First-principles data

ordered WS₀.₅Se₁.₅ (C2/m, monoclinic) by r²SCAN+D3(BJ) => ΔE vs. Imm2 order -0.259 meV/atom